DFT results

Mg₆S₅Se (C2/m, No. 12), As replacing Se (AsSe), 1 in every 6 substituted by r2SCAN+D4 => total magnetization of the cell 1 μB, maximum spin magnetic moment on a single atom 0.428 μB
MgCd2S2Te (P3m1), (11-20) surface, 6.4 Å film by PBEsol+D3 (remark: doubtful: it includes the strain energy of another functional's geometry) => specific surface energy 0.6 J/m^2
ordered Hf₂Al₀.₅Ga₀.₅N (P2/m, No. 10) by PET-OMat-S (machine-learned potential) => E_mix (ref. Hf₂GaN and Hf₂AlN, both R-3m) 5.586 meV/atom
CsRbMnI6 (F-43m) by MS0 => formation energy per atom -1.1 eV per atom
Pb3Sn2SSe4 (I4/mmm), (100) surface, 6.4 Å film by optPBE-vdW (remark: doubtful: it includes the strain energy of another functional's geometry) => specific surface energy 0.6 J/m^2
Ni₄PdSc (F-43m, No. 216) by TM => N(E) within ~0.4 eV of EF 1.248 states/eV per atom
Y₂SrBaO₅ (Cm, No. 8) by MACE-MPA-0 (machine-learned potential) => bulk elastic modulus 97 GPa
ZrCo₂Si₂ (I4/mmm, No. 139) by HISS => N(E) within ~0.4 eV of EF 0.275 states/eV per atom